Simulation summary

When the (110) surface of MgScIrNi [F-43m] (11.0 Å film) is calculated with PET-OMat-S (machine-learned potential), the surface energy γ is 1.47 J m⁻². We ran MACE-MPA-0 (machine-learned potential) on the (11-20) surface of Mn2IrN [P-6m2] (11.9 Å film) and found that its surface energy γ is 2.40 J m⁻². We ran DFT-PBEsol on orthorhombic ordered Ga<sub>0.4</sub>Al<sub>0.6</sub>As<sub>0.6</sub>Sb<sub>0.4</sub>(100) [Imm2, No. 44] (6.2 Å thin film) and found that its surface energy γ is 0.71 J m⁻². When orthorhombic SbTi<sub>5</sub>(010) [Cmmm, No. 65] (13.0 Å thin film) is calculated with r²SCAN+SOC, the surface energy γ is 2.26 J m⁻². We ran DFT-PBEsol on trigonal F<sub>6</sub>GaNiTl(11-20) [P312, No. 149] (5.2 Å thin film) and found that its surface energy γ is 0.42 J m⁻². When triclinic ordered In<sub>0.5</sub>Al<sub>0.5</sub>Se(010) [P-1, No. 2] (5.0 Å thin film) is calculated with DFT-PBEsol, the surface energy γ is 0.16 J m⁻². We ran SevenNet-l3i5 (machine-learned potential) on hexagonal Co<sub>3</sub>FeY<sub>2</sub>(10-10) [P6<sub>3</sub>/mmc, No. 194] (4.4 Å thin film) and found that its surface energy γ is 1.22 J m⁻². When cubic MnTa<sub>2</sub>W(110) [Fm-3m, No. 225] (8.8 Å thin film) is calculated with DFT (LDA) (remark: doubtful: it includes the strain energy of another functional's geometry), the surface energy γ is 3.47 J m⁻². We ran DFT-HSE06 on tetragonal CuIr<sub>3</sub>Zn<sub>4</sub>(100) [I4/mmm, No. 139] (4.2 Å thin film) (remark: doubtful: it includes the strain energy of another functional's geometry) and found that its surface energy γ is 1.71 J m⁻². We ran DFT-r2SCAN on the (101) surface of BaZnSe2 [P42/m] (4.3 Å film) and found that its surface energy γ is 0.36 J m⁻². When orthorhombic As<sub>2</sub>CaSrZn(010) [Cmc2<sub>1</sub>, No. 36] (8.2 Å thin film) is calculated with DFT-PBEsol, the surface energy γ is 0.81 J m⁻². We ran MACE-MPA-0 (machine-learned potential) on rhombohedral Co<sub>2</sub>Sn<sub>4</sub>Zn(10-11) [R-3m, No. 166] (10.8 Å thin film) and found that its surface energy γ is 0.83 J m⁻².